Simulation summary

r2SCAN+rVV10 predicts that Ca2Ga2O2Se3 [P-3m1] (at 300 K) has a κL of 8.0 W/m·K, an isotopically pure lattice thermal conductivity of 8.2 W/m·K, a phonon thermal conductivity κph in grains of size 100 nm of 4.7 W/m·K, a thermal diffusivity α (lattice only) of 4.5 mm²/s, an isochoric heat capacity per unit volume of 1.78 MJ/(m³ K) and a heat-capacity-weighted anharmonic phonon linewidth as a percentage of frequency of 1.1.